First-principles data

When Y5Ir3 intermetallic (space group P63/mcm) is calculated with r2SCAN meta-GGA, the root-mean-square Fermi velocity is 2.63 10⁵ m/s.
We ran r²SCAN+rVV10 with independent particles and HSE06's gap on the rubidium magnesium cadmium antimonide Rb2MgCdSb2 (space group P-6m2) and found that its electronic permittivity by independent particles is 8.44, its spread of the onset of absorption between polarisations is 1.32 eV, its limiting solar efficiency of a film 500 nm thick is 29.1 % and its absorption coefficient at 589 nm is 5.76 per μm.
We ran r2SCAN meta-GGA on the manganese gallium sulfide Mn2Ga2S5 (space group P-3m1) and found that its density-of-states mass of the electrons is 0.28 mₑ, its electron mass in the lightest direction is 0.22 mₑ, its electron mass in the heaviest direction is 0.56 mₑ, its electrons' distance to the next band at their edge is 0.37 eV, its density-of-states mass of the holes is 1.82 mₑ and its hole mass in the lightest direction is 0.70 mₑ.
We ran r2SCAN meta-GGA on PtCdGe (space group F-43m) and found that its volume is 19.8 Å³ per atom.
When LuAg4In intermetallic (space group F-43m) is calculated with r2SCAN meta-GGA, the volume is 19.6 Å³ per atom.
We ran r²SCAN+rVV10 on chromium(III) chloride (space group P63/mcm) and found that its mean electron mass is 3.82 electron masses.
When TlAsTe2 (space group Cc) is calculated with HSE06 hybrid DFT, the calculated least direct gap is 1.47 eV.
When PdBe3 (space group Pm-3m) is calculated with r2SCAN meta-GGA, the density is 5.59 g/cm³ and the states at Fermi level is 0.259 per eV per atom.
When the magnesium scandium oxide MgSc2O4 (space group Fd-3m) is calculated with HSE06, on the structure from r²SCAN, of the electrons alone, at long wavelengths, the refractive index in HSE06 is 1.861 and the birefringence in HSE06 is 0.000.
We ran AMSET without the carriers' screening of phonons (r²SCAN's bands fitted to HSE06's, with spin-orbit coupling) on the silver scandium selenide AgScSe2 (space group R-3m) (temperature: 600, bands: hse06, carriers: electrons, doping: 19) and found that its Seebeck coefficient with 10¹⁹ electrons per cm³ at 600 K by AMSET is -534 μV/K, its peak power factor with electrons at 600 K by AMSET is 17.7 μW/(cm K²) and its peak figure of merit with electrons at 600 K for an assumed lattice is 0.64.
When ThCd3 intermetallic (space group P63/mmc) is calculated with r2SCAN meta-GGA, the plasma energy in r2SCAN is 3.57 eV, the resistivity at 300 K of a square wire 8 nm wide in r2SCAN is 62.5 μΩ cm, the phonon-limited resistivity at 77 K by Ziman's formula in r2SCAN is 9.41 μΩ cm, the rise of the phonon-limited resistivity with temperature at 300 K in r2SCAN is 0.34 % per K, the Drude lifetime of the electrons at 300 K is 9.4 fs and the ratio of the highest to the lowest resistivity by direction in r2SCAN is 1.1.
When the platinum palladium silicide Pt2PdSi (space group I4/mcm) is calculated with r2SCAN meta-GGA, the share of sunlight that a flat surface absorbs is 42 %, the plasmonic quality −ε1/ε2 at 633 nm is 0.00, the reflectance at 633 nm is 57 %, the transmittance of daylight through a film 10 nm thick is 18 %, the contrast of the reflectance between polarisations at 633 nm is 4 points and the mean ε2 of the transitions between bands from 800 to 2500 nm is 40.3.